Simulation summary

Mo3Ir [Pm-3n], (100) surface, ending in Mo2Ir over Mo | r²SCAN | workfunction 4.86 eV
Ir3Se8 [R-3], (02-21) surface, ending in 3 Se over Se | r²SCAN | workfunction 5.65 eV
Fe₃Ir₈ intermetallic [C2/m, #12], (312̄) surface, top layer Fe₃Ir₈, then Fe₃Ir₈ | r²SCAN | workfunction 5.25 eV
Heusler SnTiRu₂ (100) [Fm3̄m, #225], top layer half a plane of Ru, then TiSn | r²SCAN | workfunction 3.47 eV
Mo3P [I-42m], (100) surface, ending in Mo over P (out of Mo2P), 2 Mo (out of Mo2P) and 2 Mo | r²SCAN | workfunction 3.72 eV
Zr₅Sb₃S (101̄0) [P6₃/mcm, #193], top layer Sb, then Zr | r²SCAN | workfunction 4.27 eV
kappa-Co3AlC [Pm-3m], (100) surface, ending in Co2C over CoAl | r²SCAN | workfunction 5.02 eV
gallium niobium sulfide GaNb₄S₈ [F4̄3m, #216], (110) surface, top layer 2 S, then Nb | r²SCAN | workfunction 4.82 eV